amorphous InGaZnO4 with a low mass density of 4.75 g cm⁻³, In atom (bonded to 5 O; to 6 O without the defect; 2.57 Å from the defect) at an O vacancy (charge 0; the missing O was bonded to 2 In, 1 Ga and 1 Zn; nearest metals Zn at 1.8 Å, Ga at 1.9 Å, In at 2.6 Å, In at 2.6 Å and Ga at 3.3 Å) / r²SCAN (remark: not checked against measurements; a learned potential made the glass; with the core hole its sign may differ) / initial-state indium 1s core-electron binding energy minus its mean value in the film without defects: 0.17 eV / initial-state ΔBE(In 1s) vs. the same atom without the defect: 0.38 eV
Cu2O(100) with 5.6 bridging OH per nm² (a model of copper's native oxide), bis(cyclopentadienyl)cobalt adsorbed, 1.43 nm² cell / transition-state theory on r2SCAN+rVV10 (remark: not checked against measurements) / Arrhenius activation energy Ea,des for desorption of the intact molecule, T = 250 °C: 0.69 eV / log10 of the prefactor of molecular desorption in s⁻¹ at 250 °C: 16.9 / log10 of the molecular desorption rate constant in s⁻¹ at 150 °C: 8.7 / log10 of the molecular desorption rate constant in s⁻¹ at 250 °C: 10.3 / log10 of the molecular desorption rate constant in s⁻¹ at 350 °C: 11.3 / log10 of the molecular desorption rate constant in s⁻¹ at 450 °C: 12.1
hydrogen-occupied oxygen vacancy (one H) in a-In-Ga-Zn-O, metal atomic ratio In:Ga:Zn = 2:1:1, mean across 3 sites, each next to 1 In and 2 Ga, Fermi level at the bottom of the conduction band, with respect to ½O2 and ½H2 / HSE (remark: a learned potential made the glass; not checked against measurements) / energy required to form the defect in charge state +1: 3.11 eV
NH precursor or reactant on an unpassivated monoclinic ZrO2(-111) surface, coverage 0.75 × 10¹⁴ cm⁻², molecular state / RPBE-D3//r2SCAN+rVV10 (remark: not checked against measurements) / E_ads (negative for stable adsorption): -2.23 eV